{"compound": "aqueous [Ge(HO2)(OH)3(H2O)]", "system": "trigonal bipyramidal, singlet, ligand bound by 1 O, protonated at O; ligand, in any protonation state: peroxide", "method": "B3LYP-D4/C-PCM with 12 explicit outer waters", "mean germanium–ligand oxygen bond length [Å]": 1.878, "mean germanium–oxygen distance for coordinated OH⁻ [Å]": 1.797, "mean Ge–O(H2O) bond length [Å]": 2.082, "number of hydrogen bonds donated to outer-sphere water molecules": 5, "number of solute–outer water hydrogen bonds with the solute as acceptor": 5}